Calculated properties

* fluorite-type cobalt disilicide(110) surface, 9.4 Å film: revPBE (remark: doubtful: it includes the strain energy of another functional's geometry) γ_surf 1.57 J/m²
* tetragonal V2NbTaO10 [P4], N_O center (site 4 of 4), 1 in 20: GGA-PBEsol (remark: doubtful) total magnetization of the cell 0.998 μ_B, highest spin moment of any atom 0.473 μ_B
* tetragonal Mg2RbAsSe [I-4m2], neutral Rb_i center, under -1% of biaxial strain in the (001) plane (on the ordered crystal's own axes), 25-atom cell, from the pure elements: r²SCAN (remark: doubtful: it includes the strain energy of another functional's geometry) formation energy E_f -0.04 eV
* KNaSe [F-43m], P substituting for Se, 1 in 8: GGA-PBE (remark: doubtful: it includes the strain energy of another functional's geometry) substitution energy E_sub 3.17 eV
* rhombohedral Sn6CuAg5 [R-3]: GGA-PBEsol cell volume per atom 21.8 Å³ per atom
* β-gallium nitride(110) surface, 20.7 Å film: GGA-PBEsol nearest-neighbor distance averaged over all atoms 1.929 Å, slab thickness d between the centres of the outermost atoms 19.18 Å, minimum atomic pair distance r_min 1.844 Å
* monoclinic Sn4Au [C2/c], neutral Va_Au center, 30-atom cell, Au-rich: MACE-MPA-0 (machine-learned potential) formation energy E_f 0.92 eV
* rhombohedral ordered Hf0.25Ti0.75N [R-3m], Pb_Ti center (site 2 of 2), 1 in 12: PET-MAD-S 1.6 (machine-learned potential) substitution energy E_sub 8.64 eV
* orthorhombic ordered W0.5Mo0.5(010) surface [Cmmm], 13.5 Å film: r²SCAN near-Fermi-level density of states (DOS, window half-width ≈ 0.2 eV) 0.597 states/eV per atom
* HfMoZrTiO8 [P2]: LDA near-Fermi-level density of states (DOS, window half-width ≈ 0.4 eV) 0.355 states/eV per atom, spin polarisation of the electronic states near the Fermi level 65.73 %, highest spin moment of any atom 1.299 μ_B
* monoclinic ordered Zr0.5Ti0.5Si [Pm], Ta_Ti center (site 3 of 4), 12.5% Ta: GGA-PBEsol unit-cell edge length a 5.138 Å, cell parameter along the b axis 3.706 Å, c lattice constant 13.41 Å, average distance from the dopant site to its 7 nearest neighbors 2.695 Å, lattice volume change on a per-atom basis -0.018 %
* rhombohedral IGZO (InGaZnO4) [R3m], (11-20) face, 6.6 Å film: PBE+D3(BJ) electron affinity 4.74 eV
* cubic AlCuCo [F-43m], Zn_Al center, 12.5% Zn: r²SCAN (remark: doubtful: the cells may differ in a second way, such as a distortion that only some of them made, so their differences needn't come from the stated change) near-Fermi-level density of states (DOS, window half-width ≈ 0.4 eV) 0.556 states/eV per atom, spin polarisation of the electronic states near the Fermi level -27.61 %, total magnetization of the cell 13.88 μ_B, highest spin moment of any atom 1.824 μ_B
* rhombohedral Zn4PdAg3 [R-3m]: SevenNet-0 (machine-learned potential) formation energy from the elements -0.18 eV per atom
* C54-titanium disilicide(001) surface, 8.5 Å film: GGA-PBEsol γ_surf 2.15 J/m²
* rhombohedral Cu3AuOS [R3m]: HSE06 calculated VBM–CBM gap 2.46 eV